Simulation summary

| crystal | space group | case | theory | remark | E_surf [J/m2] |
|---|---|---|---|---|---|
| (100)-oriented ScCoPdSn surface | P4/nmm | - | r²SCAN | - | 1.43 |
| Cs4(CN)Cl3 | Aem2 | (101) surface | r²SCAN | perhaps lowered by a distortion | 0.17 |
| (02-21)-oriented Ta2Co3Ni surface | R-3m | - | r²SCAN | - | 2.77 |
| (010)-oriented Ge2Te surface | Cmcm | - | r2SCAN+rVV10 | - | 0.19 |
| (0001)-oriented Li3GeS2 surface | R-3m | - | r²SCAN | - | 0.16 |
| (001)-oriented Sc2NiCu surface | P2_1/m | without spin polarization | r²SCAN | - | 1.53 |
| (310)-oriented Be2Sc3O2N3 surface | Cmc2_1 | - | r²SCAN | - | 1.39 |
| (100)-oriented K2TlBi2F10 surface | P2_1/c | - | r²SCAN | may be polar | 1.22 |
| (031)-oriented Pd2CoSi surface | Pnma | - | r²SCAN | - | 1.68 |
| (120)-oriented NaCoMn2S4 surface | Pmn2_1 | - | r²SCAN | - | 0.46 |
| (11-21)-oriented Cs2C2 surface | P-62m | - | r²SCAN | - | 0.24 |
| (221)-oriented FeRu3 surface | Pm-3m | - | r²SCAN | - | 2.64 |
| (001)-oriented LuCr2Zn4 surface | I4/mmm | - | r²SCAN | - | 1.66 |
| (201)-oriented MnCoB surface | Pnma | - | r²SCAN | - | 2.57 |
| InGaSe2 | R3m | (10-17) surface | r2SCAN+rVV10 | may be polar | 0.55 |
| (110)-oriented NaCo3Ru4O12 surface | Im-3 | - | r²SCAN | - | 1.53 |
| (001)-oriented Ti18TaFeC20 surface | I4/m | - | r²SCAN | - | 1.70 |
| (103)-oriented Zn11Sn3Ge4Sb2Te10 surface | I-4m2 | - | r2SCAN+rVV10 | - | 0.61 |
| (107)-oriented Mn3Ga2 surface | I4/mmm | - | r²SCAN | - | 1.36 |
| AgCuAl2O4 | P-6m2 | (10-10) surface | r²SCAN | - | 1.09 |
| Th4AuBi2As | P4/mmm | (001) surface | r2SCAN+rVV10 | - | 0.99 |
| (001)-oriented Ta11Te4 surface | P2/m | - | r²SCAN | - | 0.04 |
| (0001)-oriented CuZrS2 surface | P3m1 | - | r²SCAN | - | 0.43 |
| (02-21)-oriented Ir2WO6 surface | P321 | - | r²SCAN | may be polar | 1.79 |
| (012)-oriented NaSrNbVO6 surface | P2_1 | - | r²SCAN | may be polar | 0.95 |
| (10-13)-oriented MnPdGa surface | P6_3/mmc | - | r²SCAN | - | 1.34 |
| (100)-oriented HTB-FeF3 surface | Cmcm | - | r2SCAN+U | - | 0.51 |
| (031)-oriented Ti3BO surface | Pnma | - | PBEsol | - | 2.38 |
| (001)-oriented NaFeAs surface | P4/nmm | - | r²SCAN | - | 0.28 |
| half-Heusler LiCaAs | F-43m | (211) surface | r²SCAN | - | 0.83 |
| (11-20)-oriented beta-TeO3 surface | - | - | r²SCAN | - | 1.40 |
| (0001)-oriented CsBa2Au2Bi surface | P-3m1 | - | r2SCAN+rVV10 | - | 0.41 |